clean C(001)-2×1 (diamond), neutral S atom on C's site, 1.01 nm² cell
functional: rev-vdW-DF2//r2SCAN+rVV10
remark: r2SCAN+rVV10 missed its lab check; a carrier lies partly on the slab's underside; a structure isn't fully relaxed; its electronic state is in doubt; the reference's carrier lies at the surface, so it depends on that one's depth
energy change on moving the atom from the ninth to the second layer: -5.49 eV

clean C(001)-2×1 (diamond), neutral As atom on C's site, 1.01 nm² cell
functional: HSE06-D3(BJ)//r2SCAN+rVV10
remark: r2SCAN+rVV10 missed its lab check; a carrier lies partly on the slab's underside; its electronic state is in doubt; the reference's carrier lies at the surface, so it depends on that one's depth
energy change on moving the atom from the ninth to the second layer: -4.10 eV
layer-9-to-layer-3 segregation energy, inter-row position, negative values favour segregation: -3.21 eV
E_seg, 9th → 4th layer, between dimer rows (negative if favorable): -2.29 eV
ΔE(9→4) under a dimer row, negative when favorable: 0.29 eV
ΔE_seg (L9 → L6), <0 favourable: -0.45 eV